hexafluorobutadiene adsorbed on hydroxylated monoclinic HfO2(-111), with 2.3 terminal OH and 2.3 bridging OH per nm², associative (non-dissociative) adsorption at 0.76 nm⁻²
functional: RPBE-D3//r2SCAN+rVV10
remark: not checked against measurements; a bond of the surface opens
electronic adsorption energy ΔE_ads, exothermic negative: -0.37 eV

CH4* on Ir(111)
functional: r2SCAN+rVV10//rev-vdW-DF2
remark: the same calculation in rev-vdW-DF2 missed its lab check
adsorbate binding energy (negative = attractive): -0.19 eV

BF3 on p(2×2)-O/Ru(0001), 0.25 ML O in hcp hollows, associative (non-dissociative) adsorption at 0.99 nm⁻²
functional: vdW-DF2
remark: not checked against measurements
electronic adsorption energy ΔE_ads, exothermic negative: -0.34 eV

GaMe3 adsorbed on bare Cu2O(111), coverage 0.81 per nm², intact
functional: r2SCAN+rVV10
remark: not checked against measurements; partly dissociated, with a bond stretched by over 18%; at best metastable, as a reacted form is lower in r2SCAN+rVV10
electronic adsorption energy ΔE_ads, exothermic negative: -1.82 eV

AlMe2Cl adsorbed on α-cristobalite SiO2(101) with 4.9 F per nm², associative (non-dissociative) adsorption at 0.61 nm⁻²
functional: RPA+rSE@PBEsol//r2SCAN+rVV10
remark: not checked against measurements; counts from the monomer, though the vapour can be largely dimers
electronic adsorption energy ΔE_ads, exothermic negative: -0.56 eV

PMe3 adsorbed on bare Cu(111), associative (non-dissociative) adsorption at 1.14 nm⁻²
functional: r2SCAN+rVV10
remark: this method missed its lab check
electronic adsorption energy ΔE_ads, exothermic negative: -1.76 eV

In(NMe2)3 adsorbed on hydroxylated α-Al2O3(0001), with 15.3 bridging OH per nm², coverage 0.73 per nm², intact
functional: ωB97M-V//r2SCAN+rVV10
remark: not checked against measurements; counts from the monomer, though the vapour can be largely dimers
electronic adsorption energy ΔE_ads, exothermic negative: -2.29 eV

SiH3Cl/CoSi2(111), clean surface, Si-Co-Si trilayer termination, associative (non-dissociative) adsorption at 0.91 nm⁻²
functional: vdW-DF2
remark: not checked against measurements; at best metastable, as a reacted form is lower in r2SCAN+rVV10
electronic adsorption energy ΔE_ads, exothermic negative: -0.27 eV

fluorine adatom on bromine-terminated silicon (100)-(2×1) with one bromine atom on each dimer atom, coverage of 0.85 × 10¹⁴ cm⁻²
functional: rev-vdW-DF2//r2SCAN+rVV10
remark: not checked against measurements; a bond of the surface opens
electronic adsorption energy ΔE_ads, exothermic negative: -3.75 eV
adsorption energy E_ads, with ½ E(F2) as the adsorbate reference: -2.57 eV

CH3I adsorbate on the Al/Sc-terminated Al3Sc(111) facet
functional: r2SCAN+rVV10//rev-vdW-DF2
remark: the same calculation in rev-vdW-DF2 missed its lab check
adsorbate binding energy (negative = attractive): -0.78 eV
formation energy referenced to gas-phase CH4, HI and H2: -0.05 eV

atomic N adsorbed on hydroxylated rutile SnO2(110), with 4.7 terminal OH and 4.7 bridging OH per nm², coverage of 0.78 × 10¹⁴ cm⁻²
functional: r2SCAN+rVV10
remark: not checked against measurements; the gap nearly closes, so it's sensitive to the cell and method; a lower structure may have been missed; depends on the slab's thickness; at best metastable, as a reacted form is lower in r2SCAN+rVV10; a bond of the surface opens
electronic adsorption energy ΔE_ads, exothermic negative: -0.95 eV
adsorption energy E_ads, with ½ E(N2) as the adsorbate reference: 3.84 eV

PH3 adsorbed at the Ni-terminated (100) face of δ-Ni2Si, with axes b < a < c
functional: RPBE//rev-vdW-DF2
remark: the same calculation in rev-vdW-DF2 missed its lab check
adsorbate binding energy (negative = attractive): -1.08 eV

CF2 adsorbed on bare wurtzite-phase ZnO(10-10), associative (non-dissociative) adsorption at 0.75 nm⁻²
functional: r2SCAN+rVV10
remark: not checked against measurements; a bond of the surface opens
electronic adsorption energy ΔE_ads, exothermic negative: -2.39 eV

hexafluorobutadiene adsorbed on a free monolayer of MoS2, with one top S in 16 missing, associative (non-dissociative) adsorption at 0.72 nm⁻²
functional: r2SCAN+rVV10
remark: not checked against measurements
electronic adsorption energy ΔE_ads, exothermic negative: -0.48 eV

SiH3N(CH3)2 adsorbed on Si-terminated MnP-type RhSi(011) (axes b < a < c)
functional: rev-vdW-DF2
remark: this method missed its lab check; some starts fell apart, so it may be short-lived
adsorbate binding energy (negative = attractive): -1.76 eV
formation energy ΔEf with respect to gaseous CH4, NH3, SiH4 and H2: -0.14 eV

Mo(CO)6 adsorbate on a bare germanium (100) substrate, p(2×2) buckled-dimer surface, associative (non-dissociative) adsorption at 0.78 nm⁻²
functional: RPA@PBEsol//r2SCAN+rVV10
remark: not checked against measurements; at best metastable, as a reacted form is lower in r2SCAN+rVV10
electronic adsorption energy ΔE_ads, exothermic negative: -0.42 eV

clean (0001) surface of cobalt with adsorbed N,N-dimethyltrimethylsilylamine, associative (non-dissociative) adsorption at 1.19 nm⁻²
functional: vdW-DF2
remark: the same calculation in r2SCAN+rVV10 missed its lab check
electronic adsorption energy ΔE_ads, exothermic negative: -0.60 eV

β-Si3N4(0001) surface bearing 6.0 NH2 and 6.0 NH per nm², with adsorbed AlCl3, associative (non-dissociative) adsorption at 0.67 nm⁻²
functional: RPA+rSE@PBEsol//r2SCAN+rVV10
remark: not checked against measurements; counts from the monomer, though the vapour can be largely dimers
electronic adsorption energy ΔE_ads, exothermic negative: -2.27 eV

CH3I* on Mo(111)
functional: r2SCAN+rVV10//rev-vdW-DF2
remark: the same calculation in rev-vdW-DF2 missed its lab check
adsorbate binding energy (negative = attractive): -1.33 eV
formation energy referenced to gas-phase CH4, HI and H2: -0.60 eV

WOBr2* on W(110)
functional: optB88-vdW//rev-vdW-DF2
remark: the same calculation in rev-vdW-DF2 missed its lab check; some starts fell apart, so it may be short-lived
adsorbate binding energy (negative = attractive): -5.24 eV
reaction energy to form it from solid tungsten and gaseous HBr, H2O and H2: -4.12 eV

AlEt3 adsorbed on bare TiN(100), coverage 0.86 per nm², intact
functional: vdW-DF2
remark: the same calculation in r2SCAN+rVV10 missed its lab check; counts from the monomer, though the vapour can be largely dimers
electronic adsorption energy ΔE_ads, exothermic negative: -1.38 eV

atomic Cl adsorbed on Al-terminated θ-CuAl2(001) precovered with 10.9 N per nm², supercell area of 1.46 nm²
functional: optB88-vdW//rev-vdW-DF2
remark: the same calculation in rev-vdW-DF2 missed its lab check on clean surfaces; the surface itself rearranges; may include a further rebuilding of the surface
adsorbate binding energy (negative = attractive): -3.96 eV
change in adsorption energy relative to the clean surface (positive = weaker binding): -0.02 eV

CH3OH adsorbate on the mixed molybdenum/nitrogen termination of beta-Mo2N(001)
functional: r2SCAN+rVV10//rev-vdW-DF2
remark: the same calculation in rev-vdW-DF2 missed its lab check
adsorbate binding energy (negative = attractive): -1.10 eV
formation energy referenced to gas-phase CH4, H2O and H2: 0.18 eV

CpH on the Al/Co-terminated CoAl(110) surface
functional: rev-vdW-DF2
remark: this method missed its lab check
adsorbate binding energy (negative = attractive): -2.00 eV
ΔEf [CH4(g)/H2(g) reference]: 4.00 eV

ClF3 adsorbed on hydroxylated monoclinic ZrO2(-111), with 4.5 bridging OH per nm², coverage 0.75 per nm², intact
functional: HSE06-D3//r2SCAN+rVV10
remark: not checked against measurements; at best metastable, as a reacted form is lower in r2SCAN+rVV10
electronic adsorption energy ΔE_ads, exothermic negative: -1.40 eV

AlMe3 adsorbed on 4H-SiC(000-1), with one H on each top C atom, associative (non-dissociative) adsorption at 1.02 nm⁻²
functional: RPA@PBEsol//r2SCAN+rVV10
remark: not checked against measurements; counts from the monomer, though the vapour can be largely dimers
electronic adsorption energy ΔE_ads, exothermic negative: -0.30 eV

AlHBr2 adsorbate on Al3Ta(110), Al-terminated
functional: r2SCAN+rVV10//rev-vdW-DF2
remark: the same calculation in rev-vdW-DF2 missed its lab check
adsorbate binding energy (negative = attractive): -2.55 eV
formation energy relative to Al(s), HBr(g) and H2(g): -4.22 eV

cyclo[CH(SiI3)CHCHCHCH] adsorbed on Si-terminated NbSi2(10-12)
functional: RPBE//rev-vdW-DF2
remark: the same calculation in rev-vdW-DF2 missed its lab check
adsorbate binding energy (negative = attractive): 0.32 eV
formation energy ΔEf with respect to gaseous HI, SiH4, CH4 and H2: 5.19 eV

AlMe3 adsorbed on fluorinated hexagonal La2O3(0001), with 15.0 F per nm², coverage 0.83 per nm², intact
functional: rev-vdW-DF2//r2SCAN+rVV10
remark: not checked against measurements; one of several forms of this termination; counts from the monomer, though the vapour can be largely dimers; the surface is metastable, as it has a lower form
electronic adsorption energy ΔE_ads, exothermic negative: -1.14 eV

benzaldehyde adsorbed on amorphous Si2N2O with 1.7 NH2, 3.4 OH and 3.4 NH per nm², associative (non-dissociative) adsorption at 0.85 nm⁻²
functional: ωB97M-V//r2SCAN+rVV10
remark: not checked against measurements; one small patch, and a learned potential made the glass; the surface is metastable, as it has a lower form
electronic adsorption energy ΔE_ads, exothermic negative: -0.93 eV

CH2CCCCH2/ScSi(010) (Sc/Si-terminated, axis convention c < a < b)
functional: r2SCAN+rVV10//rev-vdW-DF2
remark: the same calculation in rev-vdW-DF2 missed its lab check
adsorbate binding energy (negative = attractive): -3.64 eV
ΔEf [CH4(g)/H2(g) reference]: 6.49 eV

AlMe2Cl adsorbed on chlorinated rutile TiO2(110), with 2.6 terminal Cl and 2.6 bridging Cl per nm², associative (non-dissociative) adsorption at 0.87 nm⁻²
functional: RPA+rSE@PBEsol//r2SCAN+rVV10
remark: not checked against measurements; depends on the slab's thickness; counts from the monomer, though the vapour can be largely dimers; at best metastable, as a reacted form is lower in r2SCAN+rVV10
electronic adsorption energy ΔE_ads, exothermic negative: -2.12 eV